transition-state theory on ωB97M-V//r2SCAN+rVV10 predicts that the reaction O-[C5H10F3Si]* + MoO2Cl2 → O-MoOCl2(O[C5H10F3Si])* at a full inhibitor layer of (dimethylamino)dimethyl(3,3,3-trifluoropropyl)silane (bound by SiMe2(C2H4CF3)(NMe2) + H* → SiC5H10F3* + C2H7N; 2.1 per nm²), less one molecule per cell, on amorphous SiO2 with 4.1 OH/nm² (in-plane cell area 1.45 nm², pressure of the gas 10 Pa) (remark: not checked against measurements; one patch of a glass that a learned potential made; the product can fall back, so it assumes a further step that takes 1 s; the slab has a lower form; with estimated vibrations) has a base-10 logarithm of the per-site net rate in s⁻¹ at 250 °C, assuming no competing reactions of -10.9, a base-10 logarithm of the per-site net rate in s⁻¹ at 400 °C, assuming no competing reactions of -10.9 and a base-10 logarithm of the per-site net rate in s⁻¹ at 550 °C, assuming no competing reactions of -11.6. transition-state theory on optB88-vdW//r2SCAN+rVV10 predicts that the reaction Ru(tmm)(CO)3 → Ru(tmm)(CO)2* + CO* (Ru(tmm)(CO)3 = tricarbonyl(trimethylenemethane)ruthenium) at a full inhibitor layer of diethyl disulfide (bound by Et2S2 → 2 C2H5S*; 2.8 per nm²) on bare TiN(100) slab (in-plane cell area 1.78 nm², pressure of the gas 10 Pa) (remark: not checked against measurements; its electronic state is in doubt; the product can fall back, so it assumes a further step that takes 1 s; with estimated vibrations) has a base-10 logarithm of the per-site net rate in s⁻¹ at 150 °C, assuming no competing reactions of -23.5, a base-10 logarithm of the per-site net rate in s⁻¹ at 250 °C, assuming no competing reactions of -19.8 and a base-10 logarithm of the per-site net rate in s⁻¹ at 350 °C, assuming no competing reactions of -18.5. transition-state theory on rev-vdW-DF2//r2SCAN+rVV10 predicts that the reaction [C7H7N]H* + Ru(EtCp)2 → [C7H7N]Ru(EtCp)* + EtCpH (Ru(EtCp)2 = bis(ethylcyclopentadienyl)ruthenium) at a full inhibitor layer of p-toluidine (bound by toluidine → C7H8N* + ½ H2; 4.0 per nm²), less one molecule per cell, on bare Cu(111) (1.48 nm² cell, gas at 10 Pa) (remark: not checked against measurements; a lower path may exist; a spectator ligand has slipped on or left its metal; with estimated vibrations) has a base-10 logarithm of the per-site net rate in s⁻¹ at 150 °C, assuming no competing reactions of -19.9, a base-10 logarithm of the per-site net rate in s⁻¹ at 250 °C, assuming no competing reactions of -16.2 and a base-10 logarithm of the per-site net rate in s⁻¹ at 350 °C, assuming no competing reactions of -13.6. transition-state theory on r2SCAN+rVV10 predicts that the reaction [C6H5N]H* + SiH2I2 → [C6H5N]SiH2I* + HI at a full inhibitor layer of aniline (bound by aniline → C6H6N* + ½ H2; 2.7 per nm²) on bare W(110) (1.48 nm² cell, gas at 10 Pa) (remark: not checked against measurements; from a constrained structure, not a true saddle; other bonds change too; with estimated vibrations) has a base-10 logarithm of the per-site net rate in s⁻¹ at 250 °C, assuming no competing reactions of 4.1.